Q: What does r2SCAN shifted to the HSE06 gap give for GaAm2SbO7 (Imma)?
A: The long-wavelength limit of the optical refractive index n$_∞$ is 2.17, the optical permittivity ε$_{opt}$ is 4.72, the n at 589 nm is 2.39, the optical anisotropy Δn in the long-wavelength limit is 0.061, the birefringence Δn at 589 nm is 0.106 and the direct-transition absorption onset at α = 1 × 10⁴ cm⁻¹ is 2.25 eV.

Task: estimate the r2SCAN+U result for CsMnPO3F3 (C2221).
Answer: electric field gradient V$_{zz}$ at Mn 5.89 ×10²¹ V/m², Mn-site field-gradient asymmetry parameter 0.46, magnitude of C$_Q$(Mn) 47.0 MHz, highest-frequency Mn NQR line 13.6 MHz, electric field gradient V$_{zz}$ at P 6.23 ×10²¹ V/m² and P-site field-gradient asymmetry parameter 0.43